With RPBE + dilute-defect thermodynamics, we obtain for MoSi2 [I4/mmm] (0.2 at.% excess Mo) (remark: the same calculation in r2SCAN missed its lab check on diffusion in compounds; may not be converged with the cell's size) a c-axis effective activation energy for diffusion mediated by Si vacancies at 300 °C, E_f + E_m of 1.94 eV.
With rev-vdW-DF2, we obtain for HI adsorbed on Ru(0001) precovered with 3.1 Me-amd per nm² (1.59 nm² cell, Me-amd: N,N'-dimethylacetamidinate) (remark: this method missed its lab check on clean surfaces) an E_ads (negative if bound) of -0.30 eV.
With r²SCAN, we obtain for one impact of a neutral 25 eV Ar atom on clean amorphous InGaZnO4 surface (incident along the normal, on a line that passes 1.57 Å from Ga 1.9 Å below the top and 1.76 Å from O 2.2 Å below the top, slab at 0 K, at the moment of the greatest force on the projectile) (remark: not checked against measurements; one trajectory, not a mean; a learned potential made the glass) a system potential energy measured from that of the unperturbed target and the free projectile of 5.12 eV.
With ωB97M-V//r²SCAN+rVV10, we obtain for the reaction Hf* + 4 F* + 3 Hdmae(g) → Hf vacancy + HfF(dmae)3(g) + 3 HF(g) (dmae = 2-dimethylaminoethoxide) at a top Hf atom (originally bonded to 6 F) on (100) HfF4 (1.52 nm² cell) (remark: r2SCAN+rVV10 missed its lab check on which materials etch) an overall reaction energy per atom removed of 3.38 eV.